Computed values

formula  case  functional  remark  depth of the projectile at t = 75.4 fs [Å]  depth of the projectile at t = 93.7 fs [Å]  depth of the projectile at t = 109.1 fs [Å]  depth of the projectile at t = 123.8 fs [Å]
monolayer of MoS2  one impact of a neutral 15 eV Ar atom, incident along the normal, aimed at a point 0.1 Å from the highest Mo atom, on a line that passes 1.77 Å from S at the top and 1.80 Å from S at the top, slab at 0 K, depths below the host's highest atom, negative above it  r²SCAN molecular dynamics  one trajectory, not a mean  -1.20  -1.86  -2.52  -3.17